Q: What does rSCAN give for SnCsIBr₂ perovskite (P4/mmm) (remark: doubtful: the cell and its end members may not have kept one structure)?
A: The excess enthalpy over a mechanical mixture of Pm-3m CsSnI₃ and Pm-3m CsSnBr₃ is 5.401 meV per atom.